Calculated properties

Q: What does r2SCAN give for Ba5Ge3F in I4/mcm?
A: The mean Ba Bader volume is 30.8 Å³, the mean Ge Bader volume is 43.8 Å³ and the mean F Bader volume is 16.2 Å³.

Task: estimate the r2SCAN result for Sc3Ru2Zn in P4/mmm.
Answer: mean Sc Bader volume 10.7 Å³, mean Ru Bader volume 23.9 Å³ and mean Zn Bader volume 22.7 Å³

Task: estimate the r2SCAN result for Ag2BrF2 in Immm.
Answer: mean Ag Bader volume 18.1 Å³, mean Br Bader volume 32.7 Å³ and mean F Bader volume 14.4 Å³

Q: What does r2SCAN give for EuPt2Si2 in I4/mmm?
A: The mean Eu Bader volume is 17.7 Å³, the mean Pt Bader volume is 21.8 Å³ and the mean Si Bader volume is 13.8 Å³.

Task: estimate the r2SCAN result for Ag6Au5Bi in Cmmm.
Answer: mean Ag Bader volume 16.6 Å³, mean Au Bader volume 19.8 Å³ and mean Bi Bader volume 22.1 Å³

Task: estimate the r2SCAN result for CoIrZn in I4mm.
Answer: mean Co Bader volume 10.7 Å³, mean Ir Bader volume 17.0 Å³ and mean Zn Bader volume 10.7 Å³

Q: What does r2SCAN give for LaCoRhSn2 in P4/nmm?
A: The mean La Bader volume is 22.4 Å³, the mean Co Bader volume is 17.2 Å³, the mean Rh Bader volume is 21.3 Å³ and the mean Sn Bader volume is 22.2 Å³.

Q: What does r2SCAN give for Zr10Sn3Sb3 in P-62m?
A: The mean Zr Bader volume is 18.3 Å³, the mean Sn Bader volume is 29.5 Å³ and the mean Sb Bader volume is 30.3 Å³.